Computed values

- single Cu adatom on monolayer MoS2 under 3% of biaxial tension: r2SCAN+rVV10 (remark: may depend on the cell and k-mesh) d_min(adatom–S) at the saddle point of the lowest-energy hopping path 2.15 Å, perpendicular height at the transition state for the most favourable hop, referenced to the clean surface's highest atom 1.28 Å, atoms-in-molecules (AIM) charge at the saddle point of the minimum-barrier hop 0.58 e, abs(ms) of the adatom from Hirshfeld partitioning, saddle point of the lowest-barrier hop 0.02 μ_B
- a single Cu adatom on monolayer 1T-HfS2: r2SCAN+rVV10 (remark: may depend on the cell and k-mesh) nearest-neighbour distance to S at the preferred adsorption site 2.20 Å, adatom z coordinate at its ground-state site, with the clean surface's topmost atom at z = 0 0.50 Å, Bader charge q in the most favorable site 0.49 e, Hirshfeld spin moment (absolute value) of the adsorbed atom at its global-minimum adsorption site 0.01 μ_B